{"formula": "the 180° domain wall on (010) in polar orthorhombic (Pca21) ZrO2", "case": "with the tetragonal pattern reversed and the polar layers shifted by half a cell, strained across the polar axis by -1.5% along a and 0% along b", "xc": "r²SCAN", "remark": "not checked against measurements; the cell's two walls differ", "DW energy [mJ/m²]": 257.2, "areal energy barrier for the whole domain wall to move by one step, oxygen not leaving its cation tetrahedron [mJ/m²]": 231.1}
{"formula": "4H-CSi", "case": "Cl_C defect, C_h site, net magnetic moment 0 μB when the charge is +1 and 1 μB when it is 0", "xc": "r²SCAN", "remark": "the spin is unsure; a lower electronic state was found; such energies were too low in their lab check", "vertical optical transition energy for electron ionization at q = 0 [eV]": 1.22, "vertical emission energy for radiative hole capture at charge state 0 [eV]": 1.38}
{"formula": "180° domain wall on (11-20) in R3c LiTaO3", "case": "Y-type domain wall, biaxial strain of +2% (⊥ c)", "xc": "LDA on r²SCAN+rVV10 geometries", "remark": "not checked against measurements", "DW energy [mJ/m²]": 53.5, "domain-wall migration barrier per unit area [mJ/m²]": 17.1}
{"formula": "decomposition of adsorbed Rh(CH3)(PF3)2 to adsorbed Rh(PF3)2 and adsorbed CH3 on the Rh(111) surface", "xc": "r²SCAN+rVV10//rev-vdW-DF2", "remark": "this method puts whole depositions too far uphill; the slab's lower magnetic state isn't used", "energy of reaction with all species adsorbed separately [eV]": -0.02}
{"formula": "InGaZnO4 in a low-density amorphous state at 5.53 g/cm³", "case": "In atom (bonded to 5 O; 3.25 Å from the defect) at interstitial H (charge -1; as H on metal; nearest metals Zn at 1.6 Å, Zn at 1.7 Å, Zn at 2.9 Å, Zn at 3.1 Å and In at 3.3 Å)", "xc": "LAK on r²SCAN geometries", "remark": "such values missed their lab check, which had only other elements; a learned potential made the glass; usually not the lowest form at this charge", "¹¹⁵In C_Q [MHz]": 139}
{"formula": "interstitial B at the coincidence interface of Si-terminated NiSi2(111) with Ti-terminated TiN(111)", "case": "Γ = 1/0.88 atoms/nm², 7:12 interface supercell, twisted by 10.9°, TiN lattice strained -2.8% and -2.8%", "xc": "RPBE", "remark": "the same calculation in r2SCAN missed its lab check; an idealized interface, with no sites tried inside the TiN; the conductor would break within itself first; a host atom has crossed to the other face", "solute-induced change in the work of separation per solute atom in the Rice-Wang model, solute on the TiN side after fracture (negative = embrittling) [eV]": -0.45}
{"formula": "zinc-blende AlP", "case": "Co_Al defect, charge state -1, 3 unpaired electrons, free-carrier scattering neglected, defect concentration 1 × 10²⁰ cm⁻³", "xc": "HSE06 (partly with r²SCAN force constants) + T-matrix and Boltzmann transport", "remark": "the same calculation in r2SCAN missed its lab check on dopants that give free carriers; the defect's scattering is probably a little low; leaves out scattering by the defect's spin or reorientation", "lattice thermal conductivity κL at room temperature including only the force-constant perturbation of the defect [W/mK]": 91.5}
{"formula": "the gas-phase dissociative ionization e⁻ + LuOF → LuF⁺ + O + 2 e⁻", "xc": "CCSD(T)//ωB97X-D3(BJ)", "remark": "not checked against measurements", "thermochemical reaction threshold ΔE(0 K) [eV]": 12.14}
{"formula": "the intermediate in the aqueous cleavage of the Si-O bond of Si(OH)3-OSiH3 (a cluster model of SiO2) by acetic acid", "case": "3 further explicit waters, etchant at 1 mol/L, associative path; at this point: adduct", "xc": "ωB97M-V/SMD//B3LYP-D4", "Wiberg bond index (WBI) for the Si-O bond to the departing group": 0.54, "IAO charge on the central Si atom [e]": 1.86, "q_IAO(leaving O) [e]": -0.99}
{"formula": "reaction Al(CH2CHCH2)(N(CH3)2)* → Al(N(CH3)2)* + CH2CHCH2* on Al/Rh-terminated RhAl(110)", "xc": "harmonic transition-state theory on r²SCAN+rVV10//rev-vdW-DF2", "remark": "the same calculation in rev-vdW-DF2 missed its lab check on barriers", "log10 of the forward rate constant in s⁻¹ at 200 °C": 7.2, "log10 of the forward rate constant in s⁻¹ at 300 °C": 8.5, "log10 of the forward rate constant in s⁻¹ at 400 °C": 9.3, "log10 of the backward rate constant in site⁻¹ s⁻¹ at 300 °C and unit coverages": 5.1}
{"formula": "gas-phase ion-pair formation e⁻ + MoF5(SMe) → MoF5⁻ + SMe⁺ + e⁻", "xc": "B2GP-PLYP-D3(BJ)//ωB97X-D3(BJ)", "remark": "not checked against measurements", "thermochemical reaction threshold ΔE(0 K) [eV]": 7.50}
{"formula": "an isolated pair of neutral Cs atoms", "case": "lowest electronic state found, relative to the separate atoms", "xc": "scalar-relativistic CCSD(T)", "remark": "not checked against measurements", "interaction energy at a separation of 2.6 Å [eV]": 2.977, "interaction energy at a separation of 2.8 Å [eV]": 1.652, "interaction energy at a separation of 3 Å [eV]": 0.895, "interaction energy at a separation of 3.25 Å [eV]": 0.362, "interaction energy at a separation of 3.5 Å [eV]": 0.103, "interaction energy at a separation of 3.75 Å [eV]": -0.097}